crystal; case; method; remark; result
CH2OH on Cl-precovered Rh(211) (5.6 Cl/nm²); A = 1.07 nm²; rev-vdW-DF2; this method missed its lab check on clean surfaces; "ΔEf (vs. CH4(g), H2O(g), H2(g)) 1.03 eV; adsorption energy relative to that on the clean surface (positive = destabilized) 0.47 eV"
CH2CH2OH adsorbed on a (111) iridium surface already carrying 1.9 ethylcyclopentadienyl ligands per square nanometer; A = 1.61 nm²; r2SCAN+rVV10//rev-vdW-DF2; the same calculation in rev-vdW-DF2 missed its lab check on clean surfaces; ΔEf (vs. CH4(g), H2O(g), H2(g)) 1.37 eV
Ta(NH2)Cp(CO)2 adsorbed on N-terminated ε-TaN(10-11); -; r2SCAN+rVV10//rev-vdW-DF2; the same calculation in rev-vdW-DF2 missed its lab check; formation energy relative to Ta(s), CH4(g), H2O(g), NH3(g) and H2(g) 4.34 eV
atomic H adsorbed on Si-terminated Mo3Si(110) precovered with 8.9 Cl per nm²; 1.35 nm² cell; r2SCAN+rVV10//rev-vdW-DF2; the same calculation in rev-vdW-DF2 missed its lab check on clean surfaces; "energy of formation from H2(g) -0.38 eV; adsorption energy relative to that on the clean surface (positive = destabilized) -0.24 eV"
SiHI2_ad on the Si termination of tetragonal WSi2(112) already bearing O adatoms at an areal density of 12.9 nm⁻²; A = 1.24 nm²; optB88-vdW//rev-vdW-DF2; "the same calculation in rev-vdW-DF2 missed its lab check on clean surfaces; the surface itself rearranges; may include a further rebuilding of the surface"; ΔEf (vs. HI(g), SiH4(g), H2(g)) -2.22 eV
Mo/N-terminated β-Mo2N(001) with adsorbed Mo(PF3)4; -; rev-vdW-DF2; "this method missed its lab check; some starts fell apart, so it may be short-lived"; formation energy w.r.t. Mo(s) + HF(g) + PH3(g) + H2(g) -10.00 eV
adsorbed CH3CH2CHC on the Al/Cu-terminated (001) facet of the η2 phase of CuAl (lattice parameters a > c > b); -; optB88-vdW//rev-vdW-DF2; the same calculation in rev-vdW-DF2 missed its lab check; formation energy ΔEf with respect to gaseous CH4 and H2 3.86 eV
CH3CH(CH2)NC(CH2)NCH(CH3)CH3 on a NiSi(010) surface terminated by both Ni and Si atoms (indexed with b < a < c); -; rev-vdW-DF2; "this method missed its lab check; the surface itself rearranges"; ΔEf (vs. CH4(g), NH3(g), H2(g)) 4.63 eV
CH2C(C)C(C)CH2/RuAl(110) with mixed Al/Ru termination; -; r2SCAN+rVV10//rev-vdW-DF2; "the same calculation in rev-vdW-DF2 missed its lab check; the slab's lower magnetic state isn't used"; formation energy ΔEf with respect to gaseous CH4 and H2 7.03 eV
HCOO* on Ru(0001) bearing 1.9 pre-adsorbed 1,3-cyclohexadiene (chd) molecules per nm²; 1.59 nm² cell, chd: 1,3-cyclohexadiene; r2SCAN+rVV10//rev-vdW-DF2; the same calculation in rev-vdW-DF2 missed its lab check on clean surfaces; ΔEf (vs. H2O(g), CH4(g), H2(g)) 0.62 eV
O_i near the a-Al2O3/a-InGaZn4O7 interface; 0.7 Å into the amorphous Al2O3 from interface 1, bonded to 1 Al + 3 Zn at charge +1, bonded to 1 Al + 1 Ga + 1 Zn at charge -2, Fermi level at the VBM of amorphous InGaZn4O7, against O2 molecules; r²SCAN; "one site in one model; the defect moves or rebonds away from this site; not converged with the cell's size; not checked against measurements"; formation energy, charge state 0 1.20 eV
c-CH(SiI)CHCHCHCH adsorbed on HfSi(210) with Si termination (cell axes b < c < a); -; RPBE//rev-vdW-DF2; "the same calculation in rev-vdW-DF2 missed its lab check; some starts fell apart, so it may be short-lived"; formation energy relative to HI(g), SiH4(g), CH4(g) and H2(g) 5.31 eV